Computed values

Q: What does PW6B95-D3(BJ)//ωB97X-D3(BJ) give for the gas-phase protolysis Pt(CH2CHCH2)2 + HI → Pt(CH2CHCH2)I + CH3CHCH2 (remark: the same calculation in ωB97M-V missed its lab check on activation energies; a run didn't converge)?
A: The enthalpy change at 298 K from the separated reactants to the singlet activated complex of step 1 of 2 is 28.5 kJ mol⁻¹.